When F2 Mn1 Se1 Tl1 (space group P4/mmm) is calculated with r²SCAN, the real part of the relative permittivity at 633 nm is 1.7 and the ε_2 at 633 nm is 5.2. When As1 Pd2 Sr1 (space group Pnma) is calculated with r²SCAN, the V/N is 20.0 A^3/atom. We ran r²SCAN on Li2Sc2ZrS6 (space group C2/m) and found that its electron DOS mass m_de is 1.6 m₀, its 300 K effective density of conduction-band states N_C is 4.9e+19 cm^-3, its gap to the next-higher conduction band is 0.32 eV, its hole eff. mass is 0.75 m₀, its m_h* (DOS) is 1.9 m₀ and its valence band effective density of states N_v at 300 K is 6.8e+19 cm^-3. When Ag1 Cl6 Li1 Rh1 (space group P-31c) is calculated with r²SCAN, the Ag local moment is 0.16 μB, the Rh local moment is 0.36 μB and the Cl local moment is 0.06 μB. When Co9 Pd1 V2 (space group P4/mmm) is calculated with r²SCAN, the volume-specific absorption cross-section σ_abs/V of a small sphere in H₂O (400–700 nm) is 9.8 μm²/μm³ and the volume-specific absorption cross-section σ_abs/V of a small sphere in H₂O (700–1350 nm) is 3.0 μm²/μm³. When Remeika phase La3Co4Sn13 is calculated with r²SCAN, the free-carrier plasma energy without interband screening is 1.81 eV, the lowest bulk plasmon energy is 14.21 eV, the solar-weighted absorptance of an optically thick sample is 39 %, the visible light transmission (VLT) through a 10 nm film is 14 % and the avg. Im ε_inter for λ from 800 to 2500 nm is 44. When Cs3Rb2KH6 (space group C2/m) is calculated with r2SCAN+rVV10, the number of electrons in occupied 1s states per H atom is 1.6 and the barycentre of the filled part of the H 1s band referenced to the valence band edge E_v is -0.63 eV. We ran r2SCAN+rVV10 on defect chalcopyrite HgIn2Te4 and found that its principal EFG component V_zz at the Te site is -22.0 ×10²¹ V/m² and its asymmetry parameter η of the Te EFG tensor is 0.42.